Computed values

We ran r2SCAN+rVV10 on BaAlGeH in P3m1 (remark: doubtful: it includes the strain energy of another functional's geometry) and found that its E_f is -0.7 eV atom⁻¹.
We ran PBEsol on rock-salt YS in Fm-3m and found that its incompressibility is 104 GPa. In experiments on it, the bulk modulus is 96.95 GPa.
When Be2C in Fm-3m, cubic (-0.8% uniaxial strain along [111]) is calculated with PET-OMAD-S+D3(BJ) (machine-learned potential), the energy relative to the unstrained structure is 0.622 meV/atom and the uniaxial tensile stress (negative in compression) is -3.876 GPa.
We ran revTPSS on rock salt ScSb in Fm-3m, cubic and found that its incompressibility is 70 GPa. When ScSb (Fm-3m) is measured, the bulk modulus is 58 GPa.
When cubic ReO3 in Pm-3m (-1% biaxial strain in the (111) plane) is calculated with PBEsol, the lattice parameter a is 3.737 Å, the density is 7.454 g/cm^3, the mean nearest-neighbour distance is 1.869 Å, the distance from rhenium to the closest atom in its first coordination shell is 1.869 Å, the longest Re bond length in the first coordination shell is 1.869 Å and the ε_⊥ (normal to the (111) plane) is 1.211 %. Measurements on unstrained ReO3 (Pm-3m) find a density of 7.4 g/cm³. Measurements on unstrained ReO3 (simple cubic, Pm-3m) find a = 3.734 Å.
We ran PBEsol on rutile GeO2 in P42/mnm and found that its second-order elastic constant C13 is 167.5 GPa, its second-order elastic constant C33 is 534.3 GPa, its second-order elastic constant C44 is 140.9 GPa, its Voigt-Reuss-Hill Poisson ratio ν_VRH is 0.260, its aggregate compressional wave velocity V_P is 8.112 km/s and its transverse acoustic velocity v_T in polycrystalline form is 4.622 km/s. When GeO2 (P42/mnm) is measured, the C13 is 187.4 GPa (rutile structure, 298 K), the C33 is 599.4 GPa (rutile structure, 298 K), the C44 is 161.5 GPa (rutile structure, 298 K), the Poisson's ratio is 0.26 (tetragonal, isotropic average), the longitudinal speed of sound is 8.56 km/s (rutile, 298 K) and the transverse speed of sound is 4.902 km/s (rutile, 293 K, Hill average of single-crystal elastic constants, ultrasonic pulse).
When Ti2CIn in P6_3/mmc, hexagonal is calculated with r2SCAN, the E_f is -0.8 eV atom⁻¹.
When Al3PAs2 in P3m1, trigonal (+2% biaxial strain in the (10-10) plane) is calculated with WC, the theoretical energy gap is 1.1 eV.
When BeZn3Te4 in P-43m is calculated with PBEsol, the density is 5.625 g/cm^3, the mean nearest-neighbour distance is 2.522 Å, the lattice parameter a is 5.956 Å, the average distance from Zn to its 4 nearest neighbors is 2.620 Å and the average distance from Be to its 4 nearest neighbors is 2.464 Å.
When Cu3Ir in Pm-3m, cubic is calculated with PET-MAD-S 1.6 (machine-learned potential), the mean atomic volume is 12 Å³/atom.
When InAlN2 in P3m1 is calculated with PW91, the theoretical energy gap is 1.0 eV. When Al0.5In0.5N (alloy, wurtzite, P63mc) is measured, the optical gap is 2.56 eV (film, sputtered on sapphire, degenerate n-type 10^20-10^21 cm-3, Burstein-Moss shifted).
We ran PBEsol on YAlN2 in P3m1, trigonal and found that its lowest zone-center optical phonon frequency (negative if imaginary) is 169.9 cm⁻¹, its average ε_∞ is 6.254, its mean κ_lat (T = 300 K) is 22.62 W/(m K), its lattice thermal conductivity κ_⊥ (normal to c) at 300 K is 24.18 W/(m K), its κ_L along the c axis at 300 K is 19.49 W/(m K) and its direction-averaged lattice contribution to the thermal conductivity at 300 K with every element isotopically pure is 22.62 W/(m K).
We ran PBEsol on ordered Ge0.5Si0.5C in P-4m2, tetragonal (+2% biaxial strain in the (100) plane) and found that its lattice parameter c is 4.541 Å, its density is 4.518 g/cm^3, its mean nearest-neighbour distance is 1.930 Å, its distance from germanium to the closest atom in its first coordination shell is 1.979 Å, its longest Ge bond length in the first coordination shell is 1.998 Å and its ε_⊥ (normal to the (100) plane) is -0.594 %.
When CsCl-type IrAl (at 2 GPa) is calculated with PET-MAD-S 1.6 (machine-learned potential), the mean atomic volume is 13 Å³/atom.
We ran PBEsol on Pd3Rh in Pm-3m, cubic and found that its aggregate compressional wave velocity V_P is 5.214 km/s, its transverse acoustic velocity v_T in polycrystalline form is 2.539 km/s and its Debye temperature from elastic constants is 349.8 K.
When rock-salt AgCl in Fm-3m (started as P21/m) is calculated with PBEsol, the density is 5.891 g/cm^3, the mean nearest-neighbour distance is 2.723 Å, the lattice parameter a is 5.447 Å and the closest interatomic contact involving silver is 2.723 Å. In the lab, it shows a density of 5.569 g/cm³ (295 K) and a = 5.54 Å (sodium chloride structure, 298 K).